First-principles data

gaseous VH3⁻, quartet, anion of: vanadium trihydride; ωB97X-D3(BJ); V–H distance (center to ligand): 1.810 angstrom; H–V–H valence angle: 117 °